First-principles data

MoVS4 (P-3m1), -1% uniaxial strain along [1-100] / PBE+D3(BJ) / mean transverse strain 0.194 %
Ga5As2Sb3 (R3m), -1.5% uniaxial strain along [0001] / PBE / mean transverse strain 0.307 %
Cu2CdSiSe4 (I-4), +1.5% uniaxial strain along [001] / PBEsol / mean transverse strain -0.598 %
Si2GeSn (R3m), +2.4% uniaxial strain along [1-100] / r2SCAN / mean transverse strain -0.454 %
TaNbN2 (P3m1), -2% uniaxial strain along [11-20] / PBEsol / mean transverse strain 0.508 %
indium monosulfide (InS) (I4/mcm), +2.25% uniaxial strain along [110] / r2SCAN / mean transverse strain -0.589 %
Zr3CN (R-3), +1.6% uniaxial strain along [0001] / r2SCAN / mean transverse strain -0.375 %
PbSi5Ge6 (P3m1), +2% uniaxial strain along [0001] / PBE / mean transverse strain -0.423 %
WC-type NbN (P-6m2), +2% uniaxial strain along [1-100] / PBEsol / mean transverse strain -0.438 %
Cu2Mn2AsSb (P4mm), +1.2% uniaxial strain along [001] / PBEsol (remark: not the ground state) / mean transverse strain -0.626 %
CoSe (P63/mmc), -3.6% uniaxial strain along [0001] / PBEsol / mean transverse strain 1.133 %
Sr2CuO2I2 (I4/mmm), -1.6% uniaxial strain along [110] / PBE+D3(BJ) / mean transverse strain 0.503 %
Co2AgAu (P-6m2), +1.5% uniaxial strain along [1-100] / PBEsol / mean transverse strain -0.543 %
NaMgAs (P4/nmm), -1.5% uniaxial strain along [001] / PBE / mean transverse strain 0.375 %
W3MoS2Se6 (P3m1), -1.2% uniaxial strain along [11-20] / PBE+D3(BJ) / mean transverse strain 0.203 %
KLaSn2O6 (P4/mmm), -3% uniaxial strain along [001] / PBEsol / mean transverse strain 0.773 %